Formula & Space group & Theory & n at 589 nm along the indicatrix axis 21° from the crystallographic c axis & 589 nm refractive index along an indicatrix axis inclined at 44° to a & n (λ = 589 nm, E at 38° to b) \\
\hline
C10H11NO4S & P-1 & r²SCAN+rVV10 shifted to the HSE06 gap & 1.59 & 1.84 & 1.98 \\